Simulation summary

GFN1-xTB (tight binding) run on PbGeSi4N8 in Pm (remark: doubtful: the cell and its end members may not have kept one structure) finished: mixing energy relative to GeSi2N4 and PbSi2N4 in the Pm structure = -9.756 meV per atom